{"compound": "CdInPS", "space_group": "R3m, rhombohedral", "system": "+2.4% uniaxial strain along [0001], other dimensions held", "method": "PBEsol0", "calculated VBM–CBM gap [eV]": 1.90}
{"compound": "TiVC", "space_group": "Cm, monoclinic", "method": "r²SCAN", "E_form [eV per atom]": -0.63}